Computed values

Compound  System  Theory  Minimum bond distance r_min(C–C) [angstrom]  Largest bond length d(C–C) [angstrom]  Bond distance R(C–Pt) [angstrom]  Vertical offset Δz from the highest non-H atom of the pre-adsorption surface [angstrom]
bare monoclinic HfO2(-111)  C atom (bonded to 3 C and Pt) of intact adsorbed Pt(MeCp)Me3, coverage 0.76 per nm²  r²SCAN+rVV10  1.42  1.49  2.34  3.6